Crystal, Symmetry, System, Method, Remark, Result, experimental value
C14 CeOs2 (10-11), -, -, r2SCAN meta-GGA, -, surface energy per unit area 2.05 J/m2, -
EuAg7Mn7InF48, P1, -, r2SCAN+U, the magnetic order is undecided, total magnetic moment per atom 0.31 μB/atom, -
K2Br, P6_3/mmc, -, r2SCAN+rVV10, -, average volume per atom 47.8 A^3/atom, -
CsSc2SnTe2 (01-12), P-3m1, -, r2SCAN meta-GGA, -, work function φ 3.60 eV, -
LiLaOTe, P4/nmm, -, r2SCAN+rVV10, -, average volume per atom 21.4 A^3/atom, -
Zr5CN4, R-3m, "element: N, hole: whole", "r2SCAN, with a whole hole", -, first inflection point of the N K-edge with a full core hole 397.4 eV; photon energy of the first N K-edge NEXAFS peak (FCH) 400.1 eV; full-core-hole (FCH) N 1s photoabsorption cross section at the lowest-energy peak 1.536 Mb; N K-edge XANES main peak position with a full core hole 400.1 eV, -
NdNi2Ge2, I4/mmm, -, r2SCAN meta-GGA, -, K0 123 GPa, -
Ba3Sr2(BO3)3Br, C222_1, -, r2SCAN+rVV10, -, K0 72 GPa, -
tulameenite (FePt2Cu), -, -, r2SCAN meta-GGA, -, highest magnetic moment on any atom 3.50 Bohr magnetons; spontaneous magnetization 0.00 T; absolute value of the spin polarization at EF 0.00 %; min(E_non-FM) − EFM -142 meV per magnetic atom, -
LiAlCr3VO8, R3m, -, r2SCAN+U, the magnetic order is undecided, highest magnetic moment on any atom 2.37 Bohr magnetons; spontaneous magnetization 0.00 T; min(E_non-FM) − EFM -56 meV per magnetic atom, -
LiGaS2, P-4m2, -, r2SCAN+rVV10, -, G-modulus 24 GPa; elastic modulus 64 GPa, -
RbCuSc2Zr2F16 (001), P-1, -, r2SCAN meta-GGA, -, surface energy per unit area 0.43 J/m2, -
TaBO4, I41/a, -, r2SCAN meta-GGA, -, ρ 8.71 g/cc; energy above the convex hull of competing phases 208 meV per atom; atomization energy per atom 6.97 eV per atom, "TaBO4 (behierite, I41/amd): density = 7.86 g/cm³"
BiSbS3, R3m, -, r2SCAN+rVV10, -, G-modulus 22 GPa; elastic modulus 54 GPa, -
LiCo2Al, I4/mmm, -, r2SCAN meta-GGA, -, formation enthalpy -0.07 eV per atom, -
Na7O2(PO4), Pna2_1, "(100) surface, another cut", r2SCAN meta-GGA, -, surface energy per unit area 0.52 J/m2, -
TbCrSi, P4/nmm, -, DFT (PBEsol), 4f moments left out, highest magnetic moment on any atom 1.69 Bohr magnetons; spontaneous magnetization 0.00 T; absolute value of the spin polarization at EF 0.00 %; min(E_non-FM) − EFM -63 meV per magnetic atom, -
Ho2Rh12As7 (3-2-11), P-3, -, r2SCAN meta-GGA, -, work function φ 4.50 eV, -
Sr2Ni2GeP, Cmc2_1, -, r2SCAN meta-GGA, -, ρ 5.06 g/cc; energy above the convex hull of competing phases 7 meV per atom; atomization energy per atom 4.13 eV per atom; DOS at EF 0.41 per eV per atom, -
Y2ThO4ClF, P-3m1, -, r2SCAN+rVV10, -, calculated Eg (direct) 2.77 eV, -
Ca2Al2SiO7, P21, -, r2SCAN+U ΔSCF, -, Stokes shift of the Ce³⁺ emission 0.32 eV, -
AgBi2Te4, R-3m, -, DFT-LDA, -, G-modulus 12 GPa; elastic modulus 33 GPa, -
ThRu2Ge2 (001), I4/mmm, another cut, r2SCAN meta-GGA, -, work function φ 2.84 eV, -
LiTcP, P4/nmm, -, r2SCAN meta-GGA, -, K0 95 GPa, -